First-principles data

Compound  System  Method  Remark  Result
non-crystalline HfO2 layer over a non-crystalline SiO2 underlayer  Hf atom (bonded to 5 O at 1.96 to 2.31 Å and 1 Hf at 3.63 Å; 2.1 Å from the defect's centre; 0.9 Å into the amorphous HfO2 from the interface) at an O vacancy (charge 0; 2.7 Å into the amorphous HfO2 from the interface) in a stack  r²SCAN ΔSCF on HSE06 geometries  atoms' shifts narrowly missed their lab check; one small model of the interface; the frozen core made Hf's shifts 21% too large in test molecules  EB − ⟨EB⟩ for Hf 4f (average taken inside the amorphous HfO2 without the defect) -0.79 eV
amorphous HfO2 on amorphous In2O3  Hf atom (bonded to 6 O at 2.03 to 2.12 Å; 2.8 Å into the amorphous HfO2 from the interface) in a stack  r²SCAN ΔSCF on HSE06 geometries  atoms' shifts narrowly missed their lab check; one small model of the interface; the frozen core made Hf's shifts 21% too large in test molecules  Hf 4f binding energy shift relative to the average inside the amorphous HfO2 -0.56 eV